First-principles data

compound	functional	remark	silicon-carbon distance in the activated complex (bond being broken) [Å]	imaginary frequency of the transition state (magnitude, rigid slab) [cm⁻¹]	net Bader charge of the adsorbate at the transition state [e]	E_ZPE(TS) − E_ZPE(IS) [eV]
cyclo[CH(SiI₃)CHCHCHCH](a) → Cp(a) + SiI₃(a) step on a NiSi(111) slab with mixed Ni–Si termination	rev-vdW-DF2	-	2.33	121	-2.08	-0.05
cyclo[CH(SiCl₃)CHCHCHCH]* ⟶ (Cp)* + SiCl₃* on Mo₃Si(110) with Si termination	rev-vdW-DF2	-	2.30	195	-1.07	-0.05
splitting of cyclo[CH(SiCl₂)CHCHCHCH]* into cyclopentadienyl* and SiCl₂* on C54-type TiSi₂(111) with Si termination	rev-vdW-DF2	-	2.59	107	-0.66	-0.03
the reaction cyclo[CH(SiH2)CHCHCHCH]* → (Cp)* + SiH2* on Si-terminated IrSi(011) (axes b < a < c)	rev-vdW-DF2	the saddle is mainly another motion than the bond's breaking	1.94	76	-0.27	0.00